formula, symmetry, system, functional, result
MgTiPd2, Cmmm, -, PET-MAD-S 1.6 (machine-learned potential), lowest q = 0 optical phonon frequency ν_opt (minus sign if imaginary) 46.74 1/cm
tetragonal Cs2CuBiCl6, "I4/mmm, No. 139", in the Cs2CuAuCl6 lattice, GAM, G_VRH 4.59 GPa; E_Hill 12.98 GPa; C11 47.33 GPa; C12 22.32 GPa; C13 19.78 GPa